[r2SCAN+rVV10] Rb₆CaBr₈ (space group R-3, no. 148): heat of formation = -2.04 eV atom⁻¹